Calculations on L12 MnPt3 (space group Pm-3m) with revPBE yield a θD^el of 288.8 K.